First-principles data

monoclinic MgCd3Zn2Te4S2 (space group Cm, no. 8)
functional: HSE06
calculated band-gap energy: 1.65 eV

orthorhombic barium cobaltite (space group Cmcm, no. 63)
functional: vdW-DF-C09
calculated band-gap energy: 0.00 eV

AgCu2Zn3 (space group P4/mmm), (110) surface, 8.0 Å film
functional: HSE06
calculated band-gap energy: 0.00 eV

Fe2Ir (space group C2/m), (110) surface, 7.9 Å film
functional: HISS
calculated band-gap energy: 0.00 eV

monoclinic Ba2Ru3O10 (space group C2/m, no. 12)
functional: r²SCAN
calculated band-gap energy: 0.00 eV

NiTa2O6 (space group P42/mnm), (001) surface, 13.5 Å film
functional: HSEsol
calculated band-gap energy: 3.77 eV

orthorhombic Au4Si (space group C2221, no. 20), (110) surface, t_film = 14.0 Å
functional: HSE06
calculated band-gap energy: 0.00 eV

tetragonal Ba9Ga4 (space group I4/m, no. 87), (110) surface, t_film = 9.4 Å
functional: HISS
calculated band-gap energy: 0.00 eV

rhombohedral TlInB2O6 (space group R-3, no. 148)
functional: PBE0@PBE
calculated band-gap energy: 3.93 eV

orthorhombic lutetium scandate (space group Pnma, no. 62), (100) surface, t_film = 11.3 Å
functional: HSE12
calculated band-gap energy: 5.06 eV

orthorhombic SnSeTe (space group Pnma, no. 62), (010) surface, t_film = 4.0 Å
functional: MS-B86bl
calculated band-gap energy: 0.00 eV

cubic MnRh2Ga (space group Fm-3m, no. 225), (110) surface, t_film = 6.3 Å
functional: HSE06
calculated band-gap energy: 0.00 eV

Pd2Au2Al (space group I4/mmm), (101) surface, 8.6 Å film
functional: HSE06
calculated band-gap energy: 0.00 eV

tetragonal HfNiSi2 (space group P4/nmm, no. 129), (100) surface, t_film = 7.3 Å
functional: PBEsol
calculated band-gap energy: 0.00 eV

orthorhombic Cu4InGaAl2S8 (space group Amm2, no. 38)
functional: HSE06
calculated band-gap energy: 2.00 eV

monoclinic neodymium dioxide (space group C2/m, no. 12)
functional: HISS
calculated band-gap energy: 5.91 eV

zinc-blende tin carbide
functional: HSE06
calculated band-gap energy: 1.55 eV

trigonal Sc3Ag3TeSe5 (space group P31m, no. 157)
functional: PBEsol
calculated band-gap energy: 0.31 eV

trigonal GeBiTe3 (space group P-31m, no. 162), freestanding sheet, 1 monolayer
functional: GW (G₀W₀@r2SCAN)
calculated band-gap energy: 2.14 eV

D019 MoIr3, (10-10) surface, t_film = 4.7 Å
functional: PBEsol
calculated band-gap energy: 0.00 eV

triclinic Cs2Rb2Ag3AuS2Se2 (space group P1, no. 1)
functional: r2SCAN0
remark: doubtful: the cells may differ in a second way, such as a distortion that only some of them made, so their differences needn't come from the stated change
calculated band-gap energy: 3.57 eV

monoclinic YCuSTe (space group P21/c, no. 14), (010) surface, t_film = 3.7 Å
functional: HISS+SOC
calculated band-gap energy: 2.84 eV

monoclinic Cu2TeSe3 (space group Cc, no. 9)
functional: HSE06
calculated band-gap energy: 1.40 eV

TiTaMo2 (space group Cmcm), (001) surface, 6.7 Å film
functional: HSE06
calculated band-gap energy: 0.00 eV